TaSiC$_2$ [P-6m2, hexagonal] by r²SCAN -> E$_{form}$ 0.2 eV atom⁻¹
cubic diamond (carbon), +1.6% biaxial strain in the (001) plane by PET-OMAD-S (machine-learned potential) -> strain energy 9.214 meV per atom, mean in-plane stress σ$_∥$ (positive = tensile) 16.39 GPa
Ti$_2$ZrHfN$_4$ [P4mm, tetragonal] by PBEsol -> intrinsic resistivity at 300 K 25 μΩ-cm
LaSi2Ge2 [P-3m1] by r²SCAN -> N(E) within ~0.2 eV of E$_F$ 0.524 states/eV per atom, VRH shear modulus G 29.56 GPa, Hill Young's modulus E$_H$ 78.03 GPa, C$_{11}$ 96.95 GPa, C$_{12}$ 72.15 GPa, C$_{13}$ 48.46 GPa
B2 rhodium aluminide [Pm-3m, cubic], -1.5% uniaxial strain along [111] by PET-OMAD-S (machine-learned potential) -> atomic volume 13 A^3/atom
SnSi$_7$ [P-43m, cubic] by PET-OMAD-S (machine-learned potential) -> bulk modulus K 80 GPa
Ru2PtNi [P-6m2] by PBEsol -> ⟨v$_F$⟩ 3.107 10⁵ m/s, VRH shear modulus G 107.5 GPa, Hill Young's modulus E$_H$ 288.2 GPa, C$_{11}$ 473.0 GPa, C$_{12}$ 225.2 GPa, C$_{13}$ 206.9 GPa
KTaO3 [Pm-3m] by PBEsol -> VRH shear modulus G 128.9 GPa, Hill Young's modulus E$_H$ 319.3 GPa, Hill-averaged Poisson ratio 0.239, longitudinal wave velocity of the polycrystalline aggregate 7.323 km s⁻¹, polycrystalline shear wave velocity 4.290 km s⁻¹; vs experiment: shear modulus = 124 GPa, Young's modulus = 316 GPa, Poisson's ratio = 0.27